Computed values

monoclinic ZrO2 (space group P21/c), Nb on Zr's site next to interstitial H by HSE06 → transition level above valence band (-1/-2) 4.76 eV, transition level below conduction band (-1/-2) 0.45 eV
hexagonal La2O3 (space group P-3m1), Y on La's site next to interstitial H by HSE06 → binding energy (positive if they attract) (Y_La(0) + H_i(+1) → Y_La–H_i(+1)) 0.25 eV, binding energy (positive if they attract) (Y_La(0) + H_i(-1) → Y_La–H_i(-1)) 0.10 eV